Computed values

Mn-Co-Pt-Ga compound MnCoPtGa (F-43m, #216), (110) slab, t_film = 4.2 Å | PBEsol | vacuum work function 4.69 eV
In2Al2N3P (Pm), C substituting for N (site 1 of 3), 1 in 12 | r2SCAN | mean density of states in a window of roughly ±0.4 eV centred on E_F 0.123 states/eV per atom
Ti5Ge3 (titanium germanide) (P6_3/mcm, #193), Na-for-Ti substitution (NaTi) (8-fold site), 1 out of 20 | HSE06 | mean density of states in a window of roughly ±0.4 eV centred on E_F 0.417 states/eV per atom
LiYMo3O8 (P3m1), neutral Mo vacancy, 26-atom cell, from the pure elements | mBEEF (remark: doubtful: it includes the strain energy of another functional's geometry) | E_form 3.81 eV